First-principles data

Formula	Space group	System	Method	Remark	Result
In₆P₂AsSb₃	Pmm2	-	HSE06	-	calculated largest energy gap near the Fermi level 0.307 eV; calculated E_LUMO − E_HOMO 0.307 eV
Zr₂SnPtS₈	P-3m1	Rh_Pt center, 1/4 substitution	HSE06	doubtful: it includes the strain energy of another functional's geometry	ΔE_sub 0.57 eV